Calculated properties

When wurtzite Al0.75Sc0.25N with Mg on 8.33% of the cation sites and Zr on 8.33% of the cation sites (stress-free, one quasi-random Al28Sc12Zr4Mg4N48 cell, single domain) is calculated with DFT-LDA (remark: not checked against measurements), the stress-form piezoelectric constant (e33) is 3.22 C/m2, the stress-form piezoelectric constant (e31) is -0.85 C/m2, the stress-form piezoelectric constant (e15) is -0.26 C/m2 and the piezoelectric stress constant e31,f of a clamped thin film is -3.64 C/m2.

When a Zn atom (bonded to 4 O; 3.89 Å from the defect) at an O vacancy (charge +2; the missing O was bonded to 1 In and 3 Zn; nearest metals Zn at 2.0 Å, Zn at 2.3 Å, In at 2.4 Å, Zn at 2.6 Å and Zn at 3.3 Å) in a-InGaZnO (In:Ga:Zn = 1:1:4) is calculated with LAK on r2SCAN geometries (remark: such values missed their lab check; a learned potential made the glass), the ⁶⁷Zn C_Q is 18.7 MHz.

When aqueous-phase [Ga(C3H4N2)(H2O)5]3+ (octahedral, singlet, ligand bound by 1 ring N, protonated at ring N; ligand, in any protonation state: imidazole) is calculated with B3LYP-D4/C-PCM with no outer waters, the largest harmonic vibrational wave number ν̃ is 3789 cm-1.

We ran vdW-DF2 on CoCp(CO)2 adsorbed on Ir(111), with a quarter layer of O in fcc hollows (2×2) (coverage 0.98 per nm², reacted: split into CoC6H5O (on Ir) and CO (on Ir), 1 Co-C bond opened) (remark: not checked against measurements; other products may be lower) and found that its reactive adsorption energy relative to the gas-phase molecule (negative = exothermic) is -1.76 eV.

We ran r2SCAN-D4//ωB97X-D3(BJ) on the gas-phase oxidative addition Ir(acac)(CO)2 + N2H4 → Ir(acac)(NH2)2(CO)2 (acac: acetylacetonate) (remark: the same calculation in ωB97M-V missed its lab check on transition metals' reaction enthalpies) and found that its enthalpy of reaction at 298 K is -46.7 kJ/mol.

We ran RPBE on Rh in Fm-3m, cubic (under uniaxial compression along [100], all other stress components relaxed) (remark: not checked against measurements; in r2SCAN an instability sets in before the peak) and found that its ideal strength in compression (first peak of true stress vs. strain) is 28.1 GPa and its compressive engineering strain at peak stress is 12.5 %.

When a neutral P atom on Si's site in clean Si(001)-2×1 terminated by a monolayer of Ge (2.36 nm² surface cell) is calculated with rev-vdW-DF2//r2SCAN+rVV10 (remark: r2SCAN+rVV10 missed its lab check; may include the trapping of the dopant's carrier), the ΔE_seg (L9 → L2), <0 favourable is -0.49 eV, the E_seg, 9th → 3rd layer, between dimer rows (negative if favorable) is -0.10 eV, the third-layer segregation energy under a dimer row, referenced to the ninth layer, negative if favourable is -0.40 eV, the fourth-layer segregation energy between the dimer rows, referenced to the ninth layer, negative if favourable is -0.12 eV, the segregation energy from the ninth to the fourth atomic layer (under a dimer row), negative if favourable is -0.38 eV and the ΔE_seg (L9 → L6), <0 favourable is -0.12 eV.

When the etch step HBr(g) → Br (on 1 Ni) + H (on 1 O) (HBr splitting its H-Br bond, starting over Ni and O) on bare NiO(100) surface (1.38 nm² surface cell) is calculated with ωB97M-V//r2SCAN+rVV10 (remark: not checked against measurements; no Hubbard U), the energy change from the separated reactants to the product is -1.38 eV.

We ran HSE06 hybrid DFT on the beryllium interstitial (Be_i) in diamond-cubic Ge (in the most stable geometry along its diffusion pathway) (remark: the same calculation in r2SCAN missed its lab check) and found that its V_rel (q = +2, EF = VBM) is 11.9 Å3 and its trace of the relaxation volume tensor for q = +2, EF at the CBM is 28.2 Å3.

When an In atom (bonded to 6 O; 3.74 Å from the defect) at an O vacancy holding one H (charge -1; as H on metal; the missing O was bonded to 1 In and 2 Ga; nearest metals Ga at 1.6 Å, Ga at 2.2 Å, In at 2.5 Å, Ga at 2.7 Å and Ga at 3.5 Å) in a-InGaZnO (In:Ga:Zn = 2:3:1) is calculated with LAK on r2SCAN geometries (remark: such values missed their lab check, which had only other elements; a learned potential made the glass; it may ionize in a larger cell; metals trap two of the electrons, and in HSE06 such forms are almost never as stable as charge +1), the C_Q (e²qQ/h) of ¹¹⁵In is 303 MHz.

We ran r2SCAN+rVV10 on a substrate-free Hf0.5Zr0.5O2 film 3 cation layers thick, cut parallel to the (110) plane of the non-polar Pbcn crystal (indices defined for lattice constants 5.0, 5.7, 5.2 Å, hafnium and zirconium occupying alternate planes, nothing adsorbed) (remark: not checked against measurements) and found that its surface energy per unit area (mean of both faces) is 1.73 J/m², its relative energy ΔE referenced to monoclinic P21/c bulk is 840.3 meV per cation, its energy of the parent bulk crystal relative to the bulk monoclinic (P21/c) phase is 131.8 meV per cation and its magnitude of the vacuum potential step across the slab is 0.00 eV.

We ran ωB97M-V/SMD//B3LYP-D4 with 12 explicit outer waters on [ZrF3(OH)2(H2O)]⁻ in aqueous solution (geometry: octahedral, multiplicity: 1) and found that its intrinsic atomic orbital charge summed over the explicit outer waters is -0.14 e.